{"formula": "CdS", "sg": "P63mc", "case": "wurtzite structure, in shear on (0001) along [1-100], other stresses relaxed", "xc": "r2SCAN", "stiffness of the softest long-wavelength acoustic mode at a shear strain of 24.5% [GPa]": 3.2}
{"formula": "orthorhombic Cu3Sn", "sg": "Pmmn", "case": "D0a, b < c < a, (010)[001] shear, other stress components relaxed", "xc": "r2SCAN", "stiffness of the softest long-wavelength acoustic mode at a shear strain of 10.5% [GPa]": 17.0}
{"formula": "orthorhombic Si2N2O (disilicon dinitride oxide)", "sg": "Cmc2_1", "case": "sinoite structure (lattice parameters c < b < a), tension along [100] under uniaxial stress", "xc": "r2SCAN", "remark": "past the first instability in r2SCAN", "ρv² of the slowest elastic wave at 30% elongation [GPa]": 27.4}
{"formula": "cubic Al3Sc (scandium trialuminide)", "sg": "Pm-3m", "case": "L12 structure, tension along [100] at a constant negative pressure of −2 GPa, other stresses relaxed, stress and strain taken relative to the hydrostatic state", "xc": "r2SCAN", "remark": "past the first instability in r2SCAN", "ρv² of the slowest elastic wave at 12.5% elongation [GPa]": -1.3, "ρv² of the slowest elastic wave at 15% elongation [GPa]": 0.4, "ρv² of the slowest elastic wave at 22.5% elongation [GPa]": 6.8}
{"formula": "cubic BaSnO3 (barium tin oxide)", "sg": "Pm-3m", "case": "cubic perovskite structure, stretched along [100] with the remaining stresses relaxed to zero", "xc": "r2SCAN", "remark": "past the first instability in r2SCAN", "ρv² of the slowest elastic wave at 7.5% elongation [GPa]": 66.5, "ρv² of the slowest elastic wave at 10% elongation [GPa]": 55.1, "ρv² of the slowest elastic wave at 17.5% elongation [GPa]": 22.5}
{"formula": "HfSi2", "sg": "Cmcm", "case": "C49 structure, axes c < a < b, in shear on (100) along [001], other stresses relaxed", "xc": "r2SCAN", "remark": "past the first instability in r2SCAN", "stiffness of the softest long-wavelength acoustic mode at a shear strain of 14% [GPa]": -1538.2, "stiffness of the softest long-wavelength acoustic mode at a shear strain of 21% [GPa]": 7.3}
{"formula": "cubic CoSi (cobalt monosilicide)", "sg": "P2_13", "case": "B20 structure, shear plane (001), shear direction [100], other stress components held at zero", "xc": "r2SCAN", "stiffness of the softest long-wavelength acoustic mode at a shear strain of 17.5% [GPa]": 18.4}
{"formula": "cubic SiC (silicon carbide)", "sg": "F-43m", "case": "tensile loading in the [221] direction, uniaxial stress state", "xc": "r2SCAN", "ρv² of the slowest elastic wave at 15% elongation [GPa]": 58.8}
{"formula": "cubic CoAl (cobalt aluminide)", "sg": "Pm-3m", "case": "(100) equi-biaxial tensile straining with free Poisson relaxation perpendicular to the plane", "xc": "r2SCAN", "remark": "run without spin, though a magnetic state lies lower at the highest stress; past the first instability in r2SCAN", "effective elastic constant of the slowest sound wave at a biaxial strain of 6% [GPa]": -2.4, "effective elastic constant of the slowest sound wave at a biaxial strain of 10% [GPa]": -31.8, "effective elastic constant of the slowest sound wave at a biaxial strain of 16% [GPa]": -42.8}
{"formula": "tetragonal TaAl3 (tantalum trialuminide)", "sg": "I4/mmm", "case": "D0₂₂, (110)[1-10] shear, other stress components relaxed", "xc": "r2SCAN", "remark": "past the first instability in r2SCAN", "stiffness of the softest long-wavelength acoustic mode at a shear strain of 17.5% [GPa]": 19.0}
{"formula": "WC", "sg": "P-6m2", "case": "WC-type structure, in compression along [2-1-10], other stresses relaxed", "xc": "r2SCAN", "remark": "the structure may change to another form before the highest stress; past the first instability in r2SCAN", "stiffness of the softest long-wavelength acoustic mode at 22% compressive strain [GPa]": -21.7, "stiffness of the softest long-wavelength acoustic mode at 23% compressive strain [GPa]": -48.6, "stiffness of the softest long-wavelength acoustic mode at 24% compressive strain [GPa]": -62.6, "stiffness of the softest long-wavelength acoustic mode at 26% compressive strain [GPa]": -86.3, "stiffness of the softest long-wavelength acoustic mode at 30% compressive strain [GPa]": -299.8}
{"formula": "cubic RuSi (ruthenium monosilicide)", "sg": "Pm-3m", "case": "strained along the (100) plane normal, no lateral cell relaxation", "xc": "r2SCAN", "remark": "run without spin, though a magnetic state lies lower at the highest stress", "ρv² of the slowest elastic wave at 6% elongation [GPa]": 42.3, "ρv² of the slowest elastic wave at 9% elongation [GPa]": 22.8}